formula  system  theory  remark  result
hafnon (hafnium orthosilicate)  Pt at an interstitial site, in the energetically most favorable arrangement on its migration route  GGA-PBEsol  not checked against measurements  relaxation volume of the defect with charge 0 11.0 Å^3
hydroxylated m-ZrO2(001) with 7.5 bridging OH per nm²  reaction O-AlMeCl* + H2O → O-AlCl(OH)* + CH4 (co-reactant's ligand exchange; following O-H* + AlMe2Cl → O-AlMeCl* + CH4; the grafted Al is bonded to two O and one OH of the surface), simulation cell of area 1.07 nm²  r²SCAN+rVV10  -  ZPE correction to the activation energy relative to the adsorbed state -0.12 eV; ZPE correction to the TS energy (relative to separated reactants) 0.00 eV; ZPE contribution to the adsorption energy of the intact reactant 0.12 eV; ZPE(separated products) − ZPE(separated reactants) 0.06 eV
Si0.5Ge0.5(100) with OH on the Si atom and H on the Ge atom of every dimer, alternating sides along the row  gain peak (mostly the antisymmetric deformation of CH3 bonded to N; the lower in wavenumber of 2 such) in the infrared difference spectrum (after less before, reacting groups only, field normal to the surface, 20 cm-1 line width) of the step O-H* + Hf(NMe2)4 → O-Hf(NMe2)3* + HNMe2, simulation cell of 1.2 nm²  r²SCAN+rVV10  not checked against measurements; one random arrangement of the alloy; the product may have lower forms  IR intensity gain per cell, expressed as a single line of equal peak height 6.8 km/mol
initially bare TiN(100), with N replaced by 3 Cl at 2.8 per nm²  recoil ejection of TiCl from the surface, 10.74 eV recoil along the outward surface normal applied to TiCl as a unit, bridging ligands included, 1 Ti-N, 3 Ti-Cl and 1 Cl-Ti surface bonds, Ti 0.48 Å beneath the topmost atom, 0.71 nm² supercell, T = 0 K, single MD trajectory  r²SCAN molecular dynamics  -  magnetization integrated over the atomic spheres of the TiCl at 89.75 fs 1.81 μB; magnetization integrated over the atomic spheres of the TiCl at 110.06 fs 1.91 μB; magnetization integrated over the atomic spheres of the TiCl at 132.97 fs 2.03 μB; magnetization integrated over the atomic spheres of the TiCl at 159.8 fs 2.05 μB